compound, space group, case, functional, remark, result
CrIrAl2 (110) surface, Fm-3m, slab thickness = 8.5 Å, BEEF-vdW, -, electronic DOS in a window of about ±0.2 eV centered on the Fermi energy 0.363 states/eV per atom; spin polarisation near the Fermi level 23.60 %; largest single-site spin moment (m_max) 3.242 Bohr magnetons
Ni3GeSe4, I-42m, -, DFT (PBEsol), without LO-TO splitting, highest phonon wavenumber at q = 0 (without LO–TO splitting) 266 cm⁻¹
Mg4IrPtAl2, P-6m2, "Ag-on-Pt substitution, 1-in-4 replacement", OFR2, -, electronic DOS in a window of about ±0.4 eV centered on the Fermi energy 0.404 states/eV per atom
NiAs-type IrSn, -, -, rev-vdW-DF2, -, electronic DOS in a window of about ±0.4 eV centered on the Fermi energy 0.559 states/eV per atom
Zr2S3, C2/m, "neutral Zr vacancy (site 1 of 3), 30-atom cell, S-rich", TM, doubtful: it includes the strain energy of another functional's geometry, ΔEf -1.18 eV
SrTaIr (100) surface, P4/nmm, slab thickness = 6.8 Å, DFT (PBEsol), -, specific surface energy 1.53 J/m²
Si4CSn3, Cm, -, MACE-MPA-0 (machine-learned potential), -, ΔEf 0.25 eV/atom
CuBC4N4, P-43m, "Bi-on-C substitution, 1-in-16 replacement", r2SCAN meta-GGA, -, largest single-site spin moment (m_max) 0.165 Bohr magnetons